Calculated properties

formula, symmetry, system, functional, remark, ⟨ε_⊥⟩ [%]
hexagonal Gd2O3, -, -1% uniaxial strain along [11-20], DFT-PBEsol, -, 0.456
MnCo2, #164, -1% uniaxial strain along [1-100], DFT-PBEsol, -, 0.262
h-BN, #194, +0.8% uniaxial strain along [1-100], rev-vdW-DF2, -, -0.067
rutile GeO2, -, -0.75% uniaxial strain along [110], DFT-PBE, -, 0.071
beta-Si3N4, #176, -1.5% uniaxial strain along [0001], DFT-PBEsol, -, 0.280
Li2NbBiO6, #148, +3% uniaxial strain along [0001], DFT-PBEsol, -, -0.918
33R-SiC, R3m, +0.8% uniaxial strain along [0001], DFT-PBEsol, -, -0.074
Si5CGe4, #160, +1% uniaxial strain along [1-100], DFT-r2SCAN, -, -0.225
CsErSe4, #125, -0.8% uniaxial strain along [001], DFT-PBEsol, not the ground state, 0.145
ordered Mg0.4Cd0.2Zn0.4O, #160, +1.5% uniaxial strain along [0001], DFT-r2SCAN, -, -0.432
SnPbGe2, #115, -1% uniaxial strain along [001], DFT-PBEsol, -, 0.339
SnS2, I4/m, +1.5% uniaxial strain along [001], DFT-PBEsol, -, -0.630
Sr2HfNbO6, #123, +0.75% uniaxial strain along [001], DFT-PBE, -, -0.145
MnSe, P63/mmc, +1% uniaxial strain along [0001], DFT-PBEsol, -, -0.296
ordered Hf0.5Ti0.5O2, #119, -1% uniaxial strain along [001], DFT-PBEsol, -, 0.302
Mg3SSeTe, #156, +1% uniaxial strain along [11-20], DFT-PBE, -, -0.326